Calculated properties

According to r2SCAN meta-GGA, a GeSi7(211) slab [P-43m] has a surface energy of 1.5 J m⁻². At the r2SCAN meta-GGA level, a Dy3MgIn(001) slab [Cmcm] shows a surface energy of 1.0 J m⁻².